rock-salt ScS, under uniaxial strain of +3.6% in the [110] direction
functional: AM05
remark: without LO-TO splitting
highest Γ-point phonon frequency: 326 cm-1

magnesium zinc selenide MgZnSe<sub>2</sub> (Pmma)
functional: GGA-PBEsol
remark: without LO-TO splitting
highest Γ-point phonon frequency: 321 cm-1

WInO4 (P21/c)
functional: GGA-PBEsol
remark: without LO-TO splitting
highest Γ-point phonon frequency: 763 cm-1

strontium lead telluride SrPb<sub>5</sub>Te<sub>6</sub> (C2/m), at 1.5 GPa
functional: GGA-PBEsol
remark: without LO-TO splitting
highest Γ-point phonon frequency: 134 cm-1

Zr-Cr compound Zr<sub>5</sub>Cr (Cmmm)
functional: GGA-PBEsol
remark: doubtful: it relaxed to a cell whose proportions differ from the given one's by over 8%; without LO-TO splitting
highest Γ-point phonon frequency: 211 cm-1

MoSiGe (P3212), -0.75% biaxial strain in the (0001) plane
functional: r2SCAN meta-GGA
remark: without LO-TO splitting
highest Γ-point phonon frequency: 355 cm-1

Mo-Pt-Zn compound MoPt<sub>2</sub>Zn (P4/mmm)
functional: r2SCAN meta-GGA
remark: without LO-TO splitting
highest Γ-point phonon frequency: 229 cm-1

AgAuS2 (C2/m), +2% uniaxial strain along [100]
functional: HSE06+D3(BJ)
remark: without LO-TO splitting
highest Γ-point phonon frequency: 351 cm-1

copper fluoride CuF<sub>3</sub> (R-3c), +2.4% biaxial strain parallel to (10-10)
functional: r2SCAN meta-GGA
remark: without LO-TO splitting
highest Γ-point phonon frequency: 572 cm-1

Cs<sub>2</sub>CdCl<sub>3</sub>I (I4mm)
functional: DFT-LDA
remark: without LO-TO splitting
highest Γ-point phonon frequency: 227 cm-1

Li-La-Sc-Cd compound LiLaScCd (F-43m)
functional: HSE06 hybrid DFT
remark: without LO-TO splitting
highest Γ-point phonon frequency: 281 cm-1

CdHgSeTe (R3m), +3% biaxial strain parallel to (0001)
functional: GAM
remark: without LO-TO splitting
highest Γ-point phonon frequency: 144 cm-1